Simulation summary

According to r²SCAN, neutral V_Ti (7-fold site) in Ti4Ir2Co in R-3m, no. 166 (28-atom host supercell) has a mean outward displacement of first-shell atoms from the defect site of 0.046 Å and a maximum atomic displacement in the host lattice of 0.144 Å. According to r²SCAN, neutral V_Te in Y4C2Te in P21/m, no. 11 (28-atom host supercell) has a mean outward displacement of first-shell atoms from the defect site of -0.046 Å and a maximum atomic displacement in the host lattice of 0.138 Å. According to r²SCAN, a neutral Se vacancy in HgCr2Se4 in Fd-3m (28-atom cell) has a mean outward displacement of first-shell atoms from the defect site of -0.404 Å and a maximum atomic displacement in the host lattice of 1.762 Å. According to r²SCAN, neutral V_Bi in La2Pd2Bi in P4/mbm, no. 127 (30-atom host supercell) (remark: doubtful: the result may have an error that comes from the set-up or the analysis) has a mean outward displacement of first-shell atoms from the defect site of 0.007 Å.